Simulation summary

CuHfP$_2$ (P4/nmm), Co-for-Cu substitution, 1-in-8 replacement | DFT (r2SCAN) | density of states within about 0.4 eV of the Fermi energy 0.275 states/eV per atom
antiferrodistortive SrTiO$_3$, As-for-Ti substitution, 1-in-8 replacement | DFT (r2SCAN) | a 5.502 Å | lattice parameter c 7.806 Å | average bond length at the dopant site (6 nearest neighbors) 1.848 Å | relative change in volume per atom -0.838 %
CrMn$_3$S$_6$ (R$\bar{3}$) | DFT (r2SCAN) | density of states within about 0.4 eV of the Fermi energy 0.452 states/eV per atom | spin polarisation of the electronic states near the Fermi level 47.71 % | maximum local spin moment 3.541 μB
Pt$_2$CuAl (P4/mmm) | AM05 | density of states within about 0.4 eV of the Fermi energy 0.217 states/eV per atom
BaIr$_2$BAs (100) surface (I4mm), 7.9 Å thick film | PET-OMAD-S (machine-learned potential) | surface energy γ 1.3 J/m^2
Sr$_4$Zn$_3$Ga (Pmm2), neutral Zn vacancy defect (site 3 of 3), 32-site supercell | DFT (r2SCAN) | largest displacement of a host atom 0.144 Å
wurtzite-stannite MgCu$_2$SiS$_4$, Cr-for-Cu substitution, 1-in-8 replacement | RS-DDH | calculated max. energy gap near E$_F$ 2.206 eV | calculated energy gap between occupied and unoccupied states 2.206 eV | net μ$_{spin}$ per cell 5 μB | maximum local spin moment 3.974 μB; vs experiment: undoped MgCu2SiS4 (orthorhombic, Pmn21): band gap = 3.2 eV
In3GaP2Sb2 (P3m1), Sn substituting for In (next to 3 P and 1 Sb), 8.33% Sn | hybrid DFT (HSE06) (remark: doubtful) | net μ$_{spin}$ per cell 0.000 μB | maximum local spin moment 0.000 μB